DFT results

When one Sn atom on a free-standing pristine HfSe₂ monolayer with the octahedral 1T structure is calculated with rev-vdW-DF2 on r2SCAN+rVV10 geometries (remark: the same calculation in r2SCAN+rVV10 missed its lab check; may not be converged), the depth of the deepest binding site below the free-atom energy (positive if bound) is 2.24 eV and the E_TS (through-sheet penetration, free atom = 0) is 1.01 eV.
When an isolated pair of neutral F and V atoms (lowest electronic state found, classical scattering by the repulsive part of the potential, by centre-of-mass energy) is calculated with scalar-relativistic MP2 (remark: not checked against measurements), the cross section for momentum transfer at an energy of 100 eV is 2.15 Å², the cross section for momentum transfer at an energy of 300 eV is 1.24 Å² and the cross section for momentum transfer at an energy of 1000 eV is 0.616 Å².
We ran B2GP-PLYP-D3(BJ)//ωB97X-D3(BJ) on gaseous InMeBr (name: bromo(methyl)indium) (remark: not checked against measurements) and found that its IP_vert is 7.78 eV, its adiabatic ionization potential is 6.81 eV, its vertical electron affinity (VEA) is 1.68 eV, its adiabatic EA is 2.15 eV and its vertical detachment energy of the anion is 2.41 eV.
When an O atom (bonded to H and C, and to Al of the surface) of intact adsorbed EtOH on adsorbate-free Al(111) (coverage 0.91 per nm²) is calculated with r2SCAN+rVV10, the d(O–H) is 0.97 Å, the d(O–C) is 1.46 Å, the O–Al bond length to the surface is 2.02 Å and the Δz above the uppermost heavy atom of the adsorbate-free surface is 2.3 Å.